DFT results

Task: estimate the r2SCAN+rVV10 result for the band of the bend of OH bonded to Si (mixed with the Si-O stretch of OH bonded to Si; motion of the slab's own bonds; the higher in wavenumber of 2 such; one mode per cell) at the reacting site before the step O-H* + Si(nPr)Cl3 → O-Si(nPr)Cl2* + HCl on amorphous SiO2 with 4.1 OH per nm² (1.5 nm² cell) (remark: not checked against measurements; one small patch, and a learned potential made the glass; less sure, as it couples to atoms that were held).
Answer: infrared intensity (per cell, field normal to the surface) 79 km/mol

Task: estimate the r2SCAN+rVV10 on rescaled rev-vdW-DF2 geometries result for Si-terminated IrSi(011) with one Ir atom 0.8 Å below the surface replaced by N (N relaxes to an off-site position, axes chosen so that b < a < c) (remark: the same calculation in rev-vdW-DF2 missed its lab check on pure metals; run without spin, though it may be magnetic).
Answer: substitution energy (N taken from gaseous NH3 minus 3/2 H2, Ir returned to solid Ir) 2.70 eV

Q: What does r2SCAN+rVV10 give for the band of the As-H stretch of AsH2 bonded to Si (2 modes per cell) at the reacting site after the step AsH3(g) → AsH2* + H* (at the two atoms of one dimer (bare Si and bare Si)) on bare silicon (001) surface with a 2×1 reconstruction (supercell cross-section 2.4 nm²) (remark: not checked against measurements; this method's intensities are noisy on Si and Ge, and weak ones by twofold or more; the product may have lower forms)?
A: The infrared intensity (per cell, field normal to the surface) is 2.0 km/mol.

Task: estimate the ωB97M-V//r2SCAN+rVV10 result for the etch reaction LiF(s) + HNMe2(g) → Li(NMe2)(g) + HF(g) of bulk LiF (space group Fm-3m) (remark: only r2SCAN+rVV10 has a lab check's verdict).
Answer: overall reaction energy per atom removed 4.66 eV